Calculated properties

r2SCAN meta-GGA gives rhombohedral SmOF a nearest neighbours (Sm–O) of 2.33 Å and a nearest neighbours (Sm–F) of 2.48 Å.
r2SCAN meta-GGA predicts that PbBiO(AsO4) (C2/m) has a nearest neighbours (As–O) of 1.68 Å, a nearest neighbours (Bi–O) of 2.17 Å and a nearest neighbours (Pb–O) of 2.47 Å.
r2SCAN meta-GGA gives Yb2O2S (P-3m1, #164) a nearest neighbours (Yb–O) of 2.23 Å and a nearest neighbours (Yb–S) of 2.82 Å.
r²SCAN+U gives Ca3V2O7 (calcium vanadium oxide) (Cm, #8) a nearest neighbours (V–O) of 1.87 Å and a nearest neighbours (Ca–O) of 2.29 Å.
r2SCAN meta-GGA predicts that Ca2ZnAs2 (calcium zinc arsenide) (Cmc2_1, #36) has a nearest neighbours (Zn–As) of 2.50 Å and a nearest neighbours (Ca–As) of 2.89 Å.
r2SCAN meta-GGA gives GdTa3O9 (gadolinium tantalum oxide) (P2_1/m, #11) a nearest neighbours (Ta–O) of 1.84 Å and a nearest neighbours (Gd–O) of 2.37 Å.
r²SCAN+rVV10 gives WMo2Se6 (tungsten molybdenum selenide) (P-6m2, #187) a nearest neighbours (Mo–Se) of 2.53 Å and a nearest neighbours (W–Se) of 2.53 Å.
r2SCAN meta-GGA gives Ta3S4 (tantalum sulfide) (P6_3/m, #176) a nearest neighbours (Ta–S) of 2.46 Å.
r2SCAN meta-GGA predicts that Pt5P2 (platinum phosphide) (C2/c, #15) has a nearest neighbours (Pt–P) of 2.31 Å.
r2SCAN meta-GGA gives Chevrel-phase Mo6SnSe8 a nearest neighbours (Mo–Se) of 2.52 Å and a nearest neighbours (Sn–Se) of 2.87 Å.
r2SCAN meta-GGA predicts that Cu2Al2TeSe3 (C2) has a nearest neighbours (Al–Se) of 2.41 Å, a nearest neighbours (Cu–Se) of 2.42 Å and a nearest neighbours (Cu–Te) of 2.55 Å.
r²SCAN+rVV10 predicts that Mg2ZnTe3 (magnesium zinc telluride) (Cc, #9) has a nearest neighbours (Zn–Te) of 2.65 Å and a nearest neighbours (Mg–Te) of 2.77 Å.
r²SCAN+U predicts that UVO5 (uranium vanadium oxide) (Pbcm, #57) has a nearest neighbours (V–O) of 1.58 Å and a nearest neighbours (U–O) of 2.07 Å.
r2SCAN meta-GGA predicts that BaSrMgTeO6 (F-43m) has a nearest neighbours (Te–O) of 1.93 Å, a nearest neighbours (Mg–O) of 2.09 Å, a nearest neighbours (Ba–O) of 2.84 Å and a nearest neighbours (Sr–O) of 2.84 Å.
r²SCAN+rVV10 gives Pd2CrO6 (P-1) a nearest neighbours (Cr–O) of 1.90 Å and a nearest neighbours (Pd–O) of 2.00 Å.
r²SCAN+rVV10 gives TeF4 (P2_12_12_1, #19) a nearest neighbours (Te–F) of 1.87 Å.
r²SCAN+U predicts that Sr2CoIrO6 (strontium cobalt iridium oxide) (P-1, #2) has a nearest neighbours (Ir–O) of 1.93 Å, a nearest neighbours (Co–O) of 2.05 Å and a nearest neighbours (Sr–O) of 2.52 Å.
r²SCAN+rVV10 predicts that MgZnSe2 (Pmc21) has a nearest neighbours (Zn–Se) of 2.44 Å and a nearest neighbours (Mg–Se) of 2.55 Å.
r²SCAN+rVV10 predicts that 2H-LaBr2 (P6_3/mmc, #194) has a nearest neighbours (La–Br) of 3.05 Å.
r2SCAN meta-GGA gives LaAgF4 (lanthanum silver fluoride) (P4/mmm, #123) a nearest neighbours (La–F) of 2.43 Å and a nearest neighbours (Ag–F) of 2.56 Å.
r2SCAN meta-GGA predicts that Sr2PdSn2O8 (strontium palladium tin oxide) (C2/m, #12) has a nearest neighbours (Pd–O) of 2.01 Å, a nearest neighbours (Sn–O) of 2.04 Å and a nearest neighbours (Sr–O) of 2.44 Å.
r2SCAN meta-GGA gives LaCu3O4 (lanthanum copper oxide) (Pm-3n, #223) a nearest neighbours (Cu–O) of 2.03 Å and a nearest neighbours (La–O) of 2.49 Å.
r2SCAN meta-GGA predicts that Nb2CuC (niobium copper carbide) (P6_3/mmc, #194) has a nearest neighbours (Nb–C) of 2.18 Å and a nearest neighbours (Nb–Cu) of 2.75 Å.
r2SCAN meta-GGA gives InNbO4 (indium niobium oxide) (Pnc2, #30) a nearest neighbours (Nb–O) of 1.87 Å and a nearest neighbours (In–O) of 2.13 Å.